Formula  Space group  Method  Hf 5d orbital occupancy per atom  Hafnium 5d band centre (filled states only, Fermi level at zero) [eV]  Au 5d orbital occupancy per atom  Gold 5d band centre (filled states only, Fermi level at zero) [eV]  Zn 3d orbital occupancy per atom  Zinc 3d band centre (filled states only, Fermi level at zero) [eV]
Zn3Au2Hf  P6/mmm  r²SCAN  3.4  -2.61  9.6  -5.90  10  -7.99